Computed values

activated complex of the insertion SiF4(g) + GeH2(g) → GeH2FSiF3(g), singlet path by ωB97X-D3(BJ) → imaginary-mode wavenumber (magnitude) 115 1/cm, total Hirshfeld charge of the reactant 1 fragment -0.23 e
transition state of the gas-phase protolysis Ni(CH2CHCH2)Cp + CH3CH2OH → Ni(CH2CHCH2)(CH3CH2O) + CpH, singlet path by ωB97X-D3(BJ) → imaginary-mode wavenumber (magnitude) 891 1/cm, total Hirshfeld charge of the reactant 1 fragment 0.11 e
first transition state in the aqueous cleavage of the Zr-O bond of Zr(OH)3-OSi(OH)3 (a cluster model of a silicate of Zr) by HF2⁻, 3 further explicit waters, etchant at 1 mol/L, a path on which the metal first binds the new group; at this point: Zr-F forms by B3LYP-D4/C-PCM → abs(ν_imag) 71 1/cm
the transition state of the gas-phase protolysis RuOF4 + HBr → RuOBrF3 + HF, singlet path by ωB97X-D3(BJ) → imaginary-mode wavenumber (magnitude) 608 1/cm, total Hirshfeld charge of the reactant 1 fragment -0.16 e
transition state for the gas-phase silylation reaction ScCl3 + Si2Cl6 → Sc(SiCl3)Cl2 + SiCl4, singlet path by ωB97X-D3(BJ) → imaginary-mode wavenumber (magnitude) 99 1/cm, d(Sc–Cl) of the shorter extra bond linking the two reactants 2.50 Å, MBO(Sc–Cl) for the shorter additional inter-reactant bond 0.53, r(Sc-Cl) for the longer additional inter-reactant bond 2.59 Å, Mayer bond order of the longer additional Sc-Cl bond between the two reactants 0.40, length of the extra scandium-silicon bond connecting the two reaction partners 3.12 Å
fifth transition state in the aqueous cleavage of the Si-N bond of Si(NH2)3-N(CH3)SiH3 (a cluster model of SiCN) by HF with H3O⁺, 3 further explicit waters, etchant at 1 mol/L, its parts already together, associative path; at this point: H transfer by B3LYP-D4/C-PCM → abs(ν_imag) 712 1/cm
transition state of the gas-phase ligand exchange Ti(N(CH3)2)2Cl2 + Si2H6 → TiH(N(CH3)2)Cl2 + CH3N(CH3)SiH2SiH3, singlet path by ωB97X-D3(BJ) → imaginary-mode wavenumber (magnitude) 100 1/cm, length of the extra titanium-silicon bond connecting the two reaction partners 2.83 Å, Mayer bond order of the additional Ti–Si bond between the two reactants 0.20, total Hirshfeld charge of the reactant 1 fragment 0.12 e
transition state of the gas-phase ligand exchange Rh(C2H4)2(acac) + GeH4 → RhH(C2H4)2 + GeH3OC(CH3)(CHC(CH3)(O)), singlet path, step 1 of 2; acac: acetylacetonate by ωB97X-D3(BJ) → imaginary-mode wavenumber (magnitude) 107 1/cm, length of the extra rhodium-germanium bond connecting the two reaction partners 2.63 Å, Mayer bond order of the additional Rh–Ge bond between the two reactants 0.47, total Hirshfeld charge of the reactant 1 fragment 0.04 e
TS of the protolysis VCl4(g) + CH3CH(CH3)OH(g) → V(CH3CH(CH3)O)Cl3(g) + HCl(g), doublet path by ωB97X-D3(BJ) → imaginary-mode wavenumber (magnitude) 928 1/cm, total Hirshfeld charge of the reactant 1 fragment -0.16 e, Nα − Nβ on the first reactant fragment 0.99
the transition state of the gas-phase ligand exchange Pt(acac)2 + AlI3 → Pt(acac)I + Al(acac)I2, singlet path; acac: acetylacetonate by ωB97X-D3(BJ) → imaginary-mode wavenumber (magnitude) 154 1/cm, length of the extra oxygen-aluminum bond connecting the two reaction partners 1.92 Å, Mayer bond order of the additional O–Al bond between the two reactants 0.53, total Hirshfeld charge of the reactant 1 fragment 0.49 e
transition state of the gas-phase reaction Ru(EtCp)(dmpd) + Si(NH2)4 → Ru(dmpd)(NH2) + Si(NH2)3(cyclo[C(CH2CH3)CHCHCHCH]), singlet path, step 1 of 2; second reactant: a molecular model of an amino group; surface modeled: silicon nitride; dmpd: 2,4-dimethylpentadienyl by ωB97X-D3(BJ) (remark: another of the model's groups binds in the highest saddle, which may lie too low) → imaginary-mode wavenumber (magnitude) 95 1/cm, length of the extra ruthenium-nitrogen bond connecting the two reaction partners 2.13 Å, Mayer bond order of the additional Ru–N bond between the two reactants 0.56, total Hirshfeld charge of the reactant 1 fragment 0.02 e
the third transition state in the aqueous cleavage of the Sn-O bond of Sn(OH)3-OSn(OH)3 (a cluster model of SnO2) by H2O2 (keeping its O-O bond), 3 further explicit waters, etchant at 1 mol/L, a path on which the metal first binds the new group; at this point: Sn-O breaks by B3LYP-D4/C-PCM → abs(ν_imag) 107 1/cm
the transition state of the gas-phase silylation Pt(CH3)2(CO)2 + Si2H6 → Pt(SiH3)(CH3)(CO)2 + SiH3CH3, singlet path, step 1 of 2 by ωB97X-D3(BJ) → imaginary-mode wavenumber (magnitude) 216 1/cm, length of the extra platinum-silicon bond connecting the two reaction partners 2.71 Å, Mayer bond order of the additional Pt–Si bond between the two reactants 0.24, total Hirshfeld charge of the reactant 1 fragment 0.14 e
transition state of the gas-phase protolysis MoCp2Cl2 + HCl → MoCpCl3 + CpH, triplet path by ωB97X-D3(BJ) → imaginary-mode wavenumber (magnitude) 170 1/cm, total Hirshfeld charge of the reactant 1 fragment -0.06 e, Nα − Nβ on the first reactant fragment 1.95
transition state of the gas-phase abstraction Co(acac)2 + Cl → Co(CH3C(O)CHC(CH2)O)(acac) + HCl, quintet path; acac: acetylacetonate by ωB97X-D3(BJ) → imaginary-mode wavenumber (magnitude) 1044 1/cm, length of the extra carbon-chlorine bond connecting the two reaction partners 2.83 Å, Mayer bond order of the additional C–Cl bond between the two reactants 0.13, total Hirshfeld charge of the reactant 1 fragment 0.19 e, Nα − Nβ on the first reactant fragment 3.56
transition state of the gas-phase ligand exchange NbH3Cp2 + AlCl3 → NbH3CpCl + AlCpCl2, singlet path, step 1 of 2 by ωB97X-D3(BJ) → imaginary-mode wavenumber (magnitude) 88 1/cm, total Hirshfeld charge of the reactant 1 fragment 0.28 e
gas-phase transition state for the protolysis AlH(CH3)2 + (CH3)2NNH2 → AlH(CH3N(CH3)NH)(CH3) + CH4, singlet path by ωB97X-D3(BJ) → imaginary-mode wavenumber (magnitude) 1498 1/cm, length of the extra aluminum-hydrogen bond connecting the two reaction partners 1.79 Å, Mayer bond order of the additional Al–H bond between the two reactants 0.18, total Hirshfeld charge of the reactant 1 fragment -0.04 e
the third transition state in the aqueous cleavage of the Ga-O bond of [Ga(OH)3-OSi(OH)3]⁻ (a cluster model of a silicate of Ga) by HF2⁻, 3 further explicit waters, etchant at 1 mol/L, a path on which the metal first binds the new group; at this point: Ga-O breaks by B3LYP-D4/C-PCM (remark: continuum solvation is poor at so high a charge) → abs(ν_imag) 82 1/cm
the transition state of the gas-phase abstraction Rh(MeCp)(chd) + NH2 → Rh(cyclo[C(CH2)CHCHCHCH])(chd) + NH3, doublet path; chd: 1,3-cyclohexadiene by ωB97X-D3(BJ) → imaginary-mode wavenumber (magnitude) 1731 1/cm, total Hirshfeld charge of the reactant 1 fragment 0.07 e, Nα − Nβ on the first reactant fragment 0.44
transition state of the gas-phase oxidative addition Pt(acac)2 + N2H4 → Pt(acac)2(NH2)2, singlet path; acac: acetylacetonate by ωB97X-D3(BJ) (remark: spin-contaminated) → imaginary-mode wavenumber (magnitude) 626 1/cm, total Hirshfeld charge of the reactant 1 fragment -0.04 e, absolute net spin density on the first-reactant fragment 0.31
the transition state of the gas-phase oxidative addition Ir(CH2CHCH2)(CO)2 + CH4 → IrH(CH2CHCH2)(CH3)(CO)2, singlet path by ωB97X-D3(BJ) → imaginary-mode wavenumber (magnitude) 921 1/cm, total Hirshfeld charge of the reactant 1 fragment -0.01 e
the transition state of the gas-phase abstraction SiH2I2 + CF3 → SiHI2 + CHF3, doublet path by ωB97X-D3(BJ) → imaginary-mode wavenumber (magnitude) 839 1/cm, total Hirshfeld charge of the reactant 1 fragment 0.01 e, Nα − Nβ on the first reactant fragment 0.33
the transition state of the gas-phase abstraction MoH2(EtCp)2 + CH3 → MoH(EtCp)2 + CH4, doublet path by ωB97X-D3(BJ) → imaginary-mode wavenumber (magnitude) 226 1/cm, total Hirshfeld charge of the reactant 1 fragment 0.02 e, Nα − Nβ on the first reactant fragment 0.18
gas-phase abstraction TS connecting the reactants ZrF4 + GeH3 to the products ZrF3 + GeH3F, doublet path by ωB97X-D3(BJ) → imaginary-mode wavenumber (magnitude) 71 1/cm, length of the extra zirconium-germanium bond connecting the two reaction partners 3.16 Å, Mayer bond order of the additional Zr–Ge bond between the two reactants 0.33, total Hirshfeld charge of the reactant 1 fragment -0.31 e, Nα − Nβ on the first reactant fragment 0.78
transition state of the gas-phase oxidative addition MoHCp(CO)2 + CH3OH → MoH2(CH3O)Cp(CO)2, singlet path by ωB97X-D3(BJ) → imaginary-mode wavenumber (magnitude) 1134 1/cm, length of the extra carbon-hydrogen bond connecting the two reaction partners 1.82 Å, Mayer bond order of the additional C–H bond between the two reactants 0.14, total Hirshfeld charge of the reactant 1 fragment 0.18 e
transition state of the gas-phase abstraction Si(CH3)3(N(CH3)2) + O → Si(CH2)(CH3)2(N(CH3)2) + OH, triplet path by ωB97X-D3(BJ) → imaginary-mode wavenumber (magnitude) 1452 1/cm, total Hirshfeld charge of the reactant 1 fragment 0.14 e, Nα − Nβ on the first reactant fragment 0.55
the transition state of the gas-phase protolysis TaCl4I + HI → TaCl3I2 + HCl, singlet path by ωB97X-D3(BJ) → imaginary-mode wavenumber (magnitude) 601 1/cm, total Hirshfeld charge of the reactant 1 fragment -0.06 e
TiBr4 + TiCl4 → TiBr3Cl + TiBrCl3 ligand-exchange transition state in the gas phase, singlet path, step 1 of 2 by ωB97X-D3(BJ) → imaginary-mode wavenumber (magnitude) 54 1/cm, total Hirshfeld charge of the reactant 1 fragment 0.03 e
transition state on the gas-phase abstraction pathway from Al(CH3)2Cl + F to Al(CH2)(CH3)Cl + HF, doublet path by ωB97X-D3(BJ) → imaginary-mode wavenumber (magnitude) 319 1/cm, length of the extra aluminum-fluorine bond connecting the two reaction partners 1.97 Å, Mayer bond order of the additional Al–F bond between the two reactants 0.44, total Hirshfeld charge of the reactant 1 fragment 0.11 e, Nα − Nβ on the first reactant fragment 0.94
the transition state of the gas-phase reaction Ru(C2H5)Cp(CO)2 + Si(NH2)(OSiH3)3 → Ru(NH2)Cp(CO)2 + Si(OSiH3)3(CH2CH3), singlet path; second reactant: a molecular model of an amino group on oxide; surface modeled: silicon oxynitride by ωB97X-D3(BJ) → imaginary-mode wavenumber (magnitude) 170 1/cm, total Hirshfeld charge of the reactant 1 fragment 0.52 e
TS of the protolysis Ti(CH3O)2I2(g) + CH3OH(g) → Ti(CH3O)3I(g) + HI(g), singlet path by ωB97X-D3(BJ) → imaginary-mode wavenumber (magnitude) 636 1/cm, total Hirshfeld charge of the reactant 1 fragment -0.06 e
transition state of the gas-phase ligand exchange MoHCp(CO)3 + AlCl3 → MoCpCl(CO)3 + AlHCl2, singlet path by ωB97X-D3(BJ) → imaginary-mode wavenumber (magnitude) 252 1/cm, total Hirshfeld charge of the reactant 1 fragment 0.41 e